Calculated properties

Crystal	Space group	System	Theory	Remark	Result
iron	Im-3m	C interstitial defect (C_i), ferromagnetic, CH4 and H2 partial pressures of 1 bar each, assuming no compound formation	RPBE	this method missed its lab check on heats of solution; beyond the dilute limit, so only a formal value	log10 of the solubility in C atoms per host atom (800 °C) -1.5
copper	Fm-3m	vacancy-trapped carbon, vacancies in thermal equilibrium, CH4 and H2 partial pressures of 1 bar each, neglecting compound formation	r2SCAN+rVV10 on rescaled r2SCAN geometries	not checked against measurements	log10 of the solubility in C atoms per host atom (100 °C) -54.7; log10 of the solubility in C atoms per host atom (400 °C) -27.5; log10 of the solubility in C atoms per host atom (800 °C) -14.6
vanadium	Im-3m	vacancy-trapped carbon, vacancies in thermal equilibrium, CH4 and H2 partial pressures of 1 bar each, neglecting compound formation	RPBE on rescaled r2SCAN geometries	not checked against measurements; run without spin, though r2SCAN would give the crystal moments	log10 of the solubility in C atoms per host atom (100 °C) -21.8; log10 of the solubility in C atoms per host atom (400 °C) -9.2; log10 of the solubility in C atoms per host atom (800 °C) -3.1
cobalt monosilicide	P2_13	C interstitial defect (C_i), CH4/H2 atmosphere at 1 bar per gas, in the absence of compound formation	PBEsol on rescaled r2SCAN geometries	not checked against measurements	log10 of the solubility in C atoms per host atom (100 °C) -64.1; log10 of the solubility in C atoms per host atom (400 °C) -33.3; log10 of the solubility in C atoms per host atom (800 °C) -18.8